Calculated properties

We ran DFT-r2SCAN on PdSi₂Y (Cmcm) and found that its plasma frequency is 4.67 eV, its rms Fermi velocity is 6.86 ×10⁵ m/s, its resistivity times mean free path is 16.8 ×10⁻¹⁶ Ω m², its lowest plasma frequency is 3.76 eV, its highest plasma frequency is 5.28 eV and its resistivity times mean free path along best axis is 13.2 ×10⁻¹⁶ Ω m².
We ran r2SCAN+rVV10 on Ba6Pt2P (C2/m) and found that its plasma frequency is 1.57 eV, its rms Fermi velocity is 3.22 ×10⁵ m/s, its resistivity times mean free path is 66.6 ×10⁻¹⁶ Ω m², its lowest plasma frequency is 1.34 eV, its highest plasma frequency is 1.69 eV and its resistivity times mean free path along best axis is 59.4 ×10⁻¹⁶ Ω m².
We ran DFT-r2SCAN on Ge₂MnRhSr (I4̄m2) and found that its plasma frequency is 2.23 eV, its rms Fermi velocity is 2.98 ×10⁵ m/s, its resistivity times mean free path is 31.6 ×10⁻¹⁶ Ω m², its lowest plasma frequency is 1.84 eV, its highest plasma frequency is 2.41 eV and its resistivity times mean free path along best axis is 26.4 ×10⁻¹⁶ Ω m².
When B₂RhRuSr (I4̄m2) is calculated with DFT-r2SCAN, the plasma frequency is 3.86 eV, the rms Fermi velocity is 5.29 ×10⁵ m/s, the resistivity times mean free path is 17.8 ×10⁻¹⁶ Ω m², the lowest plasma frequency is 2.08 eV, the highest plasma frequency is 4.49 eV and the resistivity times mean free path along best axis is 13.1 ×10⁻¹⁶ Ω m².
When Fe₃GaRh₄ (P4/mmm) is calculated with DFT-r2SCAN, the plasma frequency is 4.55 eV, the rms Fermi velocity is 4.00 ×10⁵ m/s, the resistivity times mean free path is 14.0 ×10⁻¹⁶ Ω m² and the spin polarisation of current is 64 %.
When Co₂O₇Pt₂ (Fd3̄m) is calculated with r2SCAN+U, the plasma frequency is 1.63 eV, the rms Fermi velocity is 1.68 ×10⁵ m/s, the resistivity times mean free path is 35.4 ×10⁻¹⁶ Ω m² and the spin polarisation of current is 100 %.
When Nb₂Ni₂Ru (P4/mbm) is calculated with DFT-r2SCAN, the plasma frequency is 3.41 eV, the rms Fermi velocity is 3.24 ×10⁵ m/s, the resistivity times mean free path is 14.9 ×10⁻¹⁶ Ω m², the lowest plasma frequency is 2.88 eV, the highest plasma frequency is 4.27 eV and the resistivity times mean free path along best axis is 10.5 ×10⁻¹⁶ Ω m².
When CoFe₃ (Cmmm) is calculated with DFT-r2SCAN, the plasma frequency is 6.15 eV, the rms Fermi velocity is 6.63 ×10⁵ m/s, the resistivity times mean free path is 10.4 ×10⁻¹⁶ Ω m², the lowest plasma frequency is 6.00 eV, the highest plasma frequency is 6.25 eV and the resistivity times mean free path along best axis is 9.64 ×10⁻¹⁶ Ω m².